DFT results

the reaction AlI* → Al* + I* on Cu(111)
functional: RPBE//rev-vdW-DF2
remark: an earlier saddle may be higher
activation barrier relative to the adsorbed reactant: 0.73 eV
transition-state energy referenced to the vapor-phase reactant: -1.07 eV

SiOCH3(ads) → CH3O(ads) + Si(ads) on Si-terminated NbSi2(10-12)
functional: rev-vdW-DF2
remark: this method missed its lab check
activation barrier relative to the adsorbed reactant: 0.88 eV

reaction Rh(acac)(CO)2* → Rh(CO)2* + acac* on Rh(111) precovered with 1.3 acac per nm², 1.57 nm² cell, acac: acetylacetonate
functional: optB88-vdW//rev-vdW-DF2
remark: the same calculation in rev-vdW-DF2 missed its lab check on clean surfaces' barriers
activation barrier relative to the adsorbed reactant: 1.18 eV
transition-state energy referenced to the vapor-phase reactant: -2.12 eV
ΔΔE_TS (covered − clean, each vs. gas phase): 0.17 eV

reaction Ru(chd)* → Ru* + chd* on Al-terminated RuAl(100) precovered with 9.3 Al per nm², 1.07 nm² cell, chd: 1,3-cyclohexadiene
functional: optB88-vdW//rev-vdW-DF2
remark: the same calculation in rev-vdW-DF2 missed its lab check on clean surfaces' barriers; only an estimate, as no saddle converged
activation barrier relative to the adsorbed reactant: 1.84 eV
activation energy of the reverse reaction from the separately adsorbed products: 1.13 eV

MoO2Br2(ads) → MoO2Br(ads) + Br(ads) on Mo(110) at a NH precoverage of 10.7 nm⁻², in-plane cell area 1.12 nm²
functional: r2SCAN+rVV10//rev-vdW-DF2
remark: the same calculation in rev-vdW-DF2 missed its lab check on clean surfaces' barriers; the layer rearranges into a higher form than its reference, and a lower one may exist; the barrier may be far too high, as the path may not begin at the reactant's lowest pose; the saddle has no imaginary mode on a rigid slab
activation barrier relative to the adsorbed reactant: 0.87 eV

C–O cleavage step CO(ad) → C(ad) + O(ad) on Ru(10-15) initially covered with 14.8 × 10¹⁴ O atoms per cm², in-plane cell area 1.35 nm²
functional: rev-vdW-DF2
remark: this method missed its lab check on clean surfaces' barriers; the barrier may be too high, as the path starts above the reactants' lowest state; the surface itself rearranges; the layer rearranges into a higher form than its reference, and a lower one may exist; the search may have missed a lower arrangement of the layer
activation barrier relative to the adsorbed reactant: 3.32 eV
transition-state energy referenced to the vapor-phase reactant: 2.09 eV
ΔΔE_TS (covered − clean, each vs. gas phase): 3.37 eV

elementary step Ti(CH2)(CH3)(ad) → Ti(CH3)(ad) + CH2(ad) on TiSi(210) terminated by Si atoms (axis order b < c < a)
functional: optB88-vdW//rev-vdW-DF2
remark: the same calculation in rev-vdW-DF2 missed its lab check
activation barrier relative to the adsorbed reactant: 0.77 eV

reaction SiCl2N(C(CH3)(NCH3))(CH3)* → SiClN(C(CH3)(NCH3))(CH3)* + Cl* on Sc/Si-terminated ScSi(010) (axes c < a < b)
functional: r2SCAN+rVV10//rev-vdW-DF2
remark: the same calculation in rev-vdW-DF2 missed its lab check
activation barrier relative to the adsorbed reactant: 0.18 eV

reaction SiC* → C* + Si* on Si-terminated CoSi2(111)
functional: optB88-vdW//rev-vdW-DF2
remark: the same calculation in rev-vdW-DF2 missed its lab check
activation barrier relative to the adsorbed reactant: 0.98 eV

the reaction PFO* → PO* + F* on Ir(111)
functional: optB88-vdW//rev-vdW-DF2
remark: the same calculation in rev-vdW-DF2 missed its lab check
activation barrier relative to the adsorbed reactant: 0.95 eV

the reaction star-C4* → CCC* + C* on Ni-terminated δ-Ni2Si(100) (axes b < a < c), star-C4: three bare carbon atoms around a fourth
functional: optB88-vdW//rev-vdW-DF2
remark: the same calculation in rev-vdW-DF2 missed its lab check; the surface itself rearranges
activation barrier relative to the adsorbed reactant: 0.84 eV

the reaction Ir(CH2CHCH2)2(CH2CHCH)* → Ir(CH2CHCH2)2* + CH2CHCH* on Al/Ir-terminated IrAl(110)
functional: rev-vdW-DF2
remark: this method missed its lab check
activation barrier relative to the adsorbed reactant: 0.59 eV

NH2N* dissociation to NHN* + H* at the (110) surface of tungsten
functional: RPBE//rev-vdW-DF2
activation barrier relative to the adsorbed reactant: 1.13 eV

RuO3(OH)* dissociation to RuO4* + H* over the Ru/Si-terminated CsCl-type RuSi(110) slab
functional: rev-vdW-DF2
remark: this method missed its lab check
activation barrier relative to the adsorbed reactant: 1.38 eV

surface reaction Al(CH3CH(CH2)CH3)F(ads) → Al(CH3CH(CH2)CH3)(ads) + F(ads) on Al3Ta(110) with Al termination
functional: RPBE//rev-vdW-DF2
remark: the top lies below the separated reactants or products
activation barrier relative to the adsorbed reactant: 0.51 eV

decomposition of adsorbed SiClN(C(CH3)(NCH3))(CH3) to adsorbed Me-amd and SiCl on Si-terminated MnP-type RhSi(011) (lattice parameters b < a < c), Me-amd: N,N'-dimethylacetamidinate
functional: RPBE//rev-vdW-DF2
activation barrier relative to the adsorbed reactant: 0.73 eV

SiCl3CH3* dissociation to CH3* + SiCl3* on Si-terminated TiSi2 (C54) (111)
functional: rev-vdW-DF2
remark: this method missed its lab check
activation barrier relative to the adsorbed reactant: 2.21 eV
transition-state energy referenced to the vapor-phase reactant: 1.82 eV

surface reaction Al(CH3CH(CH2)CH3)3Br(ads) → Al(CH3CH(CH2)CH3)3(ads) + Br(ads) on Al3Sc(111) with mixed Al/Sc termination
functional: optB88-vdW//rev-vdW-DF2
remark: the same calculation in rev-vdW-DF2 missed its lab check; only an estimate, as no saddle converged
activation barrier relative to the adsorbed reactant: 0.37 eV

the reaction TiBr2* → TiBr* + Br* on Al-terminated γ-TiAl(110)
functional: rev-vdW-DF2
remark: this method missed its lab check
activation barrier relative to the adsorbed reactant: 0.82 eV

the reaction MoO2I2* → MoO2I* + I* on Si-terminated hexagonal MoSi2(10-11)
functional: r2SCAN+rVV10//rev-vdW-DF2
remark: the same calculation in rev-vdW-DF2 missed its lab check; it probably has a faster way to split
activation barrier relative to the adsorbed reactant: 0.03 eV
transition-state energy referenced to the vapor-phase reactant: -4.03 eV

bond scission of adsorbed SiICH3 that gives CH3* and SiI* on Si-terminated WSi2(112) with the tetragonal crystal structure
functional: RPBE//rev-vdW-DF2
remark: the surface itself rearranges; a much lower path may exist
activation barrier relative to the adsorbed reactant: 1.32 eV

Mo(HCl)(NH)Cl3* → Mo(NH)Cl3* + HCl* on the Mo/N-terminated β-Mo2N(001) surface
functional: optB88-vdW//rev-vdW-DF2
remark: the same calculation in rev-vdW-DF2 missed its lab check; only an estimate, as no saddle converged
activation barrier relative to the adsorbed reactant: 0.37 eV

CH3N(CH3)CH2CHN(CH3)CH3* dissociation to CH3N(CH3)CH2CN(CH3)CH3* + H* at the (111) surface of nickel
functional: rev-vdW-DF2
remark: this method missed its lab check
activation barrier relative to the adsorbed reactant: 0.50 eV

reaction Cu(dmap)2* → Cu(CH3N(CH3)CH2CH(CH2)O)(dmap)* + H* on Al-terminated θ-CuAl2(001) precovered with 1.6 dmap per nm², 1.83 nm² cell, dmap: 1-dimethylamino-2-propoxide
functional: RPBE//rev-vdW-DF2
remark: the layer rearranges into a higher form than its reference, and a lower one may exist; the surface itself rearranges; a lower path, on which other bonds change too, may exist
activation barrier relative to the adsorbed reactant: 3.28 eV